DFT results

According to HSE06 hybrid DFT, Cu$_\text{Si}$ in zinc-blende SiGe (ordered alloy, lowest-energy configuration for each charge state) (remark: the spin is unsure; it may have changed its form; not checked against measurements) has a change in defect formation energy at -1% strain under uniaxial stress along [110] for charge state 0, most favorable orientation of -119 meV and a change in defect formation energy at +1% strain under uniaxial stress along [110] for charge state 0, most favorable orientation of -82 meV.